First-principles data

Rb2Pt(H2O2)(CN)4 [C2/c] was studied in DFT-r2SCAN, where its B/G equals 2.15, its longitudinal elastic wave velocity (vl) equals 2.78 km s⁻¹, its transverse elastic wave velocity vt equals 1.49 km s⁻¹, its average elastic wave velocity vm equals 1.66 km s⁻¹, its Debye temp. equals 193 K and its theoretical minimum κL equals 0.49 W/(m·K).